DFT results

When CuI (F-43m) ([100] tensile deformation with full transverse and shear relaxation) is calculated with r2SCAN meta-GGA (remark: past the first instability in r2SCAN), the Cu-I bond length (most elongated bond of this type) under a tensile strain of 60% is 3.070 Å, the Cu-I bond length (most elongated bond of this type) under a tensile strain of 62.5% is 3.099 Å, the Cu-I bond length (most elongated bond of this type) under a tensile strain of 65% is 3.129 Å, the Cu-I bond length (most elongated bond of this type) under a tensile strain of 67.5% is 3.157 Å and the Cu-I bond length (most elongated bond of this type) under a tensile strain of 70% is 3.185 Å.